{"compound": "Cr3FeS4", "space_group": "#121", "method": "MACE-MPA-0 (machine-learned potential)", "shear modulus (VRH average) [GPa]": 8.72, "isotropic Young's modulus in the Voigt–Reuss–Hill (VRH) scheme [GPa]": 24.83, "second-order elastic constant C11 [GPa]": 62.77, "second-order elastic constant C12 [GPa]": 52.07, "second-order elastic constant C13 [GPa]": 50.02, "second-order elastic constant C33 [GPa]": 59.55}
{"compound": "CrNi6Bi", "space_group": "#123", "method": "MACE-MPA-0 (machine-learned potential)", "shear modulus (VRH average) [GPa]": 67.27, "isotropic Young's modulus in the Voigt–Reuss–Hill (VRH) scheme [GPa]": 177.8, "second-order elastic constant C11 [GPa]": 269.8, "second-order elastic constant C12 [GPa]": 127.2, "second-order elastic constant C13 [GPa]": 124.5, "second-order elastic constant C33 [GPa]": 215.3}
{"compound": "Cd4SnO5", "space_group": "#139", "method": "MACE-MPA-0 (machine-learned potential)", "shear modulus (VRH average) [GPa]": 33.26, "isotropic Young's modulus in the Voigt–Reuss–Hill (VRH) scheme [GPa]": 90.43, "second-order elastic constant C11 [GPa]": 158.5, "second-order elastic constant C12 [GPa]": 95.31, "second-order elastic constant C13 [GPa]": 81.14, "second-order elastic constant C33 [GPa]": 139.2}
{"compound": "Fr3Cs2AgSbP", "space_group": "#160", "method": "PET-MAD-S 1.6 (machine-learned potential)", "shear modulus (VRH average) [GPa]": 2.42, "isotropic Young's modulus in the Voigt–Reuss–Hill (VRH) scheme [GPa]": 6.93, "second-order elastic constant C11 [GPa]": 25.27, "second-order elastic constant C12 [GPa]": 19.53, "second-order elastic constant C13 [GPa]": 7.17, "second-order elastic constant C33 [GPa]": 31.52}
{"compound": "ScZr8", "space_group": "#191", "method": "MACE-MPA-0 (machine-learned potential)", "shear modulus (VRH average) [GPa]": 41.60, "isotropic Young's modulus in the Voigt–Reuss–Hill (VRH) scheme [GPa]": 108.2, "second-order elastic constant C11 [GPa]": 155.1, "second-order elastic constant C12 [GPa]": 67.40, "second-order elastic constant C13 [GPa]": 53.20, "second-order elastic constant C33 [GPa]": 156.3}
{"compound": "AgScPt2Ga2", "space_group": "#164", "method": "PET-MAD-S 1.6 (machine-learned potential)", "shear modulus (VRH average) [GPa]": 45.80, "isotropic Young's modulus in the Voigt–Reuss–Hill (VRH) scheme [GPa]": 123.3, "second-order elastic constant C11 [GPa]": 245.3, "second-order elastic constant C12 [GPa]": 131.7, "second-order elastic constant C13 [GPa]": 84.30, "second-order elastic constant C33 [GPa]": 158.5}
{"compound": "Al2B2N3As", "space_group": "#160", "method": "PET-OMAD-S (machine-learned potential)", "shear modulus (VRH average) [GPa]": 44.74, "isotropic Young's modulus in the Voigt–Reuss–Hill (VRH) scheme [GPa]": 124.3, "second-order elastic constant C11 [GPa]": 226.7, "second-order elastic constant C12 [GPa]": 214.9, "second-order elastic constant C13 [GPa]": 83.67, "second-order elastic constant C33 [GPa]": 490.3}
{"compound": "Pd2Cu13", "space_group": "#2", "method": "PET-OMat-S (machine-learned potential)", "shear modulus (VRH average) [GPa]": 47.02, "isotropic Young's modulus in the Voigt–Reuss–Hill (VRH) scheme [GPa]": 127.3, "VRH Poisson's ratio": 0.354, "longitudinal sound velocity vl (polycrystalline) [km s⁻¹]": 4.727, "polycrystalline transverse sound velocity [km s⁻¹]": 2.246, "elastic-constant Debye temperature TD [K]": 325.5}